Relaxed structures from a DFT study of N on O's site next to N on O's site in GeO2 (P42/mnm)

They can include metastable forms, forms that only their symmetry keeps from distorting, and reference structures, such as a clean host or a free molecule. Many lattices were held, and may come from another functional. Learned potentials proposed many of the starting structures, and made any amorphous part.

A supercell with the defect (28 Ge, 2 N and 54 O atoms, charge -1, net moment 1 μB), relaxed in r2SCAN:
84
Lattice="-4.4116 0 8.6103 -8.8233 -4.4116 0 4.4116 -8.8233 -2.8701" pbc="T T T"
O -5.262 -12.38 -1.432
Ge -2.204 -11.024 -1.439
O -3.568 -9.675 -1.432
O 0.845 -9.693 -1.446
O -0.863 -7.973 -1.438
Ge -2.205 -6.619 -1.433
Ge 2.205 -6.622 -1.427
O 0.852 -5.267 -1.431
O -5.775 -10.181 0.015
O -1.356 -10.173 -0.011
Ge -4.425 -8.83 0.002
Ge 0 -8.829 -0.006
O -7.466 -7.482 0.01
O -3.071 -7.472 -0.005
O 1.346 -7.486 -0.017
O -5.738 -5.768 0.015
O -1.352 -5.758 -0.001
Ge -4.402 -4.415 0.001
Ge 0.004 -4.409 0.004
O -3.048 -3.072 -0.004
O -1.356 -1.353 0.004
O -5.228 -12.382 1.423
Ge -2.203 -11.023 1.434
O -3.556 -9.679 1.427
O -5.263 -7.959 1.432
O -0.89 -7.987 1.409
Ge -6.615 -6.616 1.438
Ge -2.205 -6.629 1.434
O -3.549 -5.27 1.436
O 0.852 -5.255 1.432
O -5.255 -3.552 1.435
O -0.853 -3.549 1.437
Ge -2.204 -2.21 1.43
Ge -6.633 -11.07 1.466
O -7.965 -5.275 1.455
N -7.489 -11.886 2.886
O -1.368 -10.163 2.861
O -5.738 -10.146 2.873
Ge -4.418 -8.829 2.868
Ge 0.025 -8.782 2.871
O -7.464 -7.477 2.873
O -3.074 -7.473 2.867
O -5.756 -5.76 2.872
O -1.359 -5.76 2.868
Ge -8.81 -4.417 2.871
Ge -4.408 -4.413 2.868
Ge 0.001 -4.417 2.873
O -7.46 -3.066 2.871
O -3.054 -3.075 2.861
O -1.353 -1.346 2.863
Ge -6.644 -11.047 4.288
O -3.553 -9.676 4.309
O -7.975 -9.647 4.324
O -9.684 -7.956 4.297
O -5.26 -7.955 4.309
O -0.913 -7.958 4.33
Ge -6.613 -6.619 4.308
Ge -2.21 -6.626 4.311
O -7.953 -5.277 4.307
O -3.561 -5.277 4.303
O -5.26 -3.553 4.303
Ge -2.214 -2.198 4.296
O -3.578 -0.887 4.269
Ge -8.816 -13.229 5.738
O -5.771 -10.171 5.729
Ge -8.836 -8.812 5.742
Ge -4.418 -8.828 5.737
O -7.471 -7.471 5.745
O -10.149 -5.772 5.721
O -5.758 -5.757 5.744
O -1.366 -5.747 5.75
Ge -8.819 -4.414 5.742
Ge -4.403 -4.41 5.739
O -7.465 -3.071 5.74
O -3.043 -3.086 5.725
O -7.474 -11.873 5.771
O -3.08 -7.466 5.753
O -9.686 -7.96 7.179
Ge -11.032 -6.6 7.172
O -7.959 -5.278 7.174
O -9.644 -3.556 7.188
O -5.256 -3.545 7.173
Ge -6.615 -2.196 7.169
N -3.553 -0.863 7.17

A supercell with the defect (28 Ge, 2 N and 54 O atoms, charge -1, net moment 1 μB), relaxed in HSE06:
84
Lattice="-4.4116 0 8.6103 -8.8233 -4.4116 0 4.4116 -8.8233 -2.8701" pbc="T T T"
Ge -4.421 -13.217 -2.858
O -5.262 -12.377 -1.424
Ge -2.204 -11.028 -1.441
O -3.573 -9.678 -1.433
O 0.842 -9.692 -1.449
O -0.861 -7.976 -1.441
Ge -2.207 -6.619 -1.434
Ge 2.199 -6.617 -1.424
O 0.846 -5.263 -1.431
O -5.783 -10.182 0.017
O -1.359 -10.176 -0.015
Ge -4.422 -8.836 0.004
Ge -0.001 -8.83 -0.01
O -7.461 -7.479 0.009
O -3.067 -7.472 -0.006
O 1.346 -7.484 -0.018
O -5.747 -5.766 0.012
O -1.358 -5.759 -0.002
Ge -4.397 -4.414 -0.001
Ge 0 -4.405 0.005
O -3.041 -3.068 -0.005
O -1.356 -1.353 0.002
O -5.219 -12.381 1.422
Ge -2.196 -11.02 1.436
O -3.554 -9.677 1.428
O -5.256 -7.958 1.43
O -0.888 -7.987 1.404
Ge -6.617 -6.615 1.438
Ge -2.206 -6.63 1.433
O -3.553 -5.27 1.435
O 0.842 -5.243 1.427
O -5.251 -3.555 1.434
O -0.854 -3.546 1.438
Ge -2.204 -2.209 1.431
Ge -6.644 -11.069 1.472
O -7.972 -5.271 1.457
N -7.466 -11.889 2.883
O -1.36 -10.165 2.866
O -5.737 -10.14 2.871
Ge -4.419 -8.829 2.867
Ge 0.045 -8.752 2.86
O -7.461 -7.474 2.873
O -3.07 -7.472 2.867
O -5.76 -5.761 2.871
O -1.363 -5.763 2.868
Ge -8.807 -4.415 2.877
Ge -4.407 -4.413 2.867
Ge -0.002 -4.419 2.873
O -7.452 -3.064 2.871
O -3.052 -3.073 2.861
O -1.358 -1.346 2.864
Ge -6.647 -11.051 4.277
O -3.555 -9.672 4.309
O -7.982 -9.643 4.323
O -9.683 -7.955 4.299
O -5.256 -7.954 4.31
O -0.907 -7.957 4.332
Ge -6.614 -6.619 4.308
Ge -2.209 -6.627 4.312
O -7.957 -5.278 4.311
O -3.564 -5.275 4.303
O -5.254 -3.555 4.303
Ge -2.218 -2.196 4.296
O -3.584 -0.887 4.265
O -5.778 -10.177 5.725
Ge -8.833 -8.815 5.739
Ge -4.421 -8.829 5.735
O -7.468 -7.47 5.745
O -10.162 -5.769 5.727
O -5.761 -5.759 5.744
Ge -8.822 -4.41 5.742
Ge -4.405 -4.41 5.74
O -7.459 -3.067 5.739
O -3.043 -3.081 5.729
O -7.471 -11.882 5.766
O -3.075 -7.465 5.754
O -1.371 -5.748 5.751
O -9.678 -7.965 7.178
Ge -11.016 -6.619 7.174
O -7.962 -5.279 7.173
O -9.634 -3.56 7.192
O -5.251 -3.544 7.174
Ge -6.616 -2.193 7.166
N -3.563 -0.874 7.179

A supercell with the defect (28 Ge, 2 N and 54 O atoms, charge -1, net moment 1 μB), relaxed in PBEsol:
84
Lattice="-4.4116 0 8.6103 -8.8233 -4.4116 0 4.4116 -8.8233 -2.8701" pbc="T T T"
O -5.254 -12.38 -1.439
Ge -2.205 -11.019 -1.435
O -3.572 -9.673 -1.431
O 0.839 -9.695 -1.442
O -0.858 -7.966 -1.437
Ge -2.204 -6.617 -1.433
Ge 2.208 -6.624 -1.431
O 0.847 -5.273 -1.431
O -5.776 -10.176 0.011
O -1.361 -10.169 -0.008
Ge -4.426 -8.82 -0.001
Ge 0 -8.825 -0.003
O -7.459 -7.492 0.014
O -3.064 -7.474 -0.004
O 1.355 -7.488 -0.017
O -5.74 -5.768 0.019
O -1.355 -5.754 0.001
Ge -4.407 -4.417 0.002
Ge 0.005 -4.407 0.003
O -3.049 -3.079 -0.005
O -1.368 -1.35 0.007
O -5.23 -12.379 1.425
Ge -2.21 -11.027 1.434
O -3.563 -9.682 1.425
O -5.258 -7.956 1.435
O -0.881 -7.984 1.416
Ge -6.615 -6.618 1.438
Ge -2.203 -6.629 1.435
O -3.552 -5.273 1.437
O 0.849 -5.265 1.436
O -5.253 -3.547 1.436
O -0.849 -3.548 1.437
Ge -2.208 -2.21 1.43
Ge -6.621 -11.062 1.456
O -7.967 -5.281 1.453
N -7.495 -11.879 2.881
O -1.38 -10.163 2.858
O -5.742 -10.144 2.874
Ge -8.823 -8.827 2.874
Ge -4.414 -8.828 2.868
Ge 0.022 -8.805 2.881
O -7.459 -7.483 2.874
O -3.069 -7.475 2.866
O -5.76 -5.757 2.873
O -1.361 -5.755 2.868
Ge -8.813 -4.418 2.865
Ge -4.409 -4.413 2.868
O -7.46 -3.069 2.87
O -3.05 -3.078 2.861
O -1.358 -1.343 2.862
Ge -6.638 -11.042 4.297
O -7.978 -9.654 4.323
O -3.556 -9.679 4.309
O -9.678 -7.954 4.297
O -5.253 -7.95 4.309
O -0.906 -7.952 4.327
Ge -6.612 -6.619 4.308
Ge -2.207 -6.625 4.31
O -7.957 -5.279 4.303
O -3.566 -5.281 4.302
O -5.257 -3.55 4.303
Ge -2.213 -2.2 4.297
O -3.578 -0.886 4.273
O -5.77 -10.164 5.732
Ge -8.84 -8.808 5.745
Ge -4.415 -8.825 5.738
O -7.466 -7.474 5.744
O -10.147 -5.773 5.717
O -5.763 -5.752 5.744
O -1.371 -5.742 5.749
Ge -8.817 -4.42 5.74
Ge -4.401 -4.408 5.739
O -7.465 -3.077 5.741
O -3.037 -3.092 5.722
O -7.469 -11.867 5.774
O -3.075 -7.469 5.751
O -9.687 -7.949 7.179
Ge -11.053 -6.578 7.171
O -7.966 -5.282 7.175
O -9.649 -3.554 7.183
O -5.253 -3.543 7.174
Ge -6.614 -2.2 7.171
N -3.553 -0.855 7.168
Ge -13.215 -4.417 8.597

A supercell with the defect (28 Ge, 2 N and 54 O atoms, charge -1, net moment 1 μB), relaxed in RPBE:
84
Lattice="-4.4116 0 8.6103 -8.8233 -4.4116 0 4.4116 -8.8233 -2.8701" pbc="T T T"
O -5.255 -12.377 -1.44
Ge -2.205 -11.019 -1.436
O -3.571 -9.677 -1.431
O 0.84 -9.7 -1.442
O -0.859 -7.963 -1.436
Ge -2.204 -6.617 -1.433
Ge 2.209 -6.624 -1.43
O 0.849 -5.277 -1.43
O -5.775 -10.173 0.012
O -1.36 -10.165 -0.008
Ge -4.427 -8.821 -0.001
Ge 0 -8.825 -0.002
O -7.46 -7.496 0.013
O -3.066 -7.477 -0.004
O 1.354 -7.493 -0.016
O -5.738 -5.764 0.018
O -1.353 -5.751 0.001
Ge -4.406 -4.416 0.002
Ge 0.005 -4.408 0.003
O -3.049 -3.082 -0.005
O -1.366 -1.346 0.007
O -5.231 -12.375 1.425
Ge -2.209 -11.027 1.434
O -3.562 -9.686 1.425
O -5.259 -7.953 1.435
O -0.882 -7.981 1.417
Ge -6.614 -6.618 1.438
Ge -2.203 -6.629 1.435
O -3.551 -5.276 1.437
O 0.851 -5.27 1.436
O -5.254 -3.543 1.436
O -0.849 -3.544 1.437
Ge -2.207 -2.21 1.43
Ge -6.623 -11.064 1.457
O -7.966 -5.285 1.452
N -7.497 -11.883 2.881
O -1.377 -10.159 2.858
O -5.742 -10.142 2.875
Ge -8.822 -8.828 2.874
Ge -4.414 -8.829 2.868
Ge 0.023 -8.806 2.882
O -7.46 -7.487 2.874
O -3.071 -7.479 2.866
O -5.759 -5.753 2.872
O -1.359 -5.752 2.869
Ge -8.813 -4.418 2.865
Ge -4.409 -4.413 2.868
O -7.461 -3.072 2.87
O -3.05 -3.082 2.861
O -1.356 -1.339 2.863
Ge -6.64 -11.044 4.296
O -7.976 -9.658 4.323
O -3.554 -9.683 4.309
O -0.907 -7.951 4.327
O -9.678 -7.95 4.296
O -5.255 -7.947 4.309
Ge -6.612 -6.619 4.308
Ge -2.207 -6.625 4.31
O -7.956 -5.282 4.303
O -3.564 -5.285 4.302
O -5.257 -3.545 4.303
Ge -2.212 -2.2 4.297
O -3.577 -0.891 4.274
O -5.769 -10.161 5.731
Ge -8.84 -8.808 5.745
Ge -4.416 -8.826 5.738
O -7.468 -7.478 5.744
O -10.146 -5.769 5.717
O -5.762 -5.748 5.744
O -1.369 -5.739 5.748
Ge -8.817 -4.418 5.74
Ge -4.401 -4.409 5.739
O -7.465 -3.08 5.741
O -3.037 -3.096 5.723
O -7.471 -11.871 5.773
O -3.077 -7.472 5.752
O -9.688 -7.945 7.179
Ge -11.053 -6.578 7.171
O -7.964 -5.284 7.175
O -9.651 -3.55 7.182
O -5.252 -3.539 7.174
Ge -6.613 -2.199 7.171
N -3.552 -0.859 7.168
Ge -13.214 -4.418 8.595
